Computed values

Ta8V3Mo [I4mm]; optB88-vdW (remark: doubtful: it includes the strain energy of another functional's geometry); energy relative to the composition-weighted average of Ta2Mo and Ta2V in their P4/mmm forms 1.026 meV atom⁻¹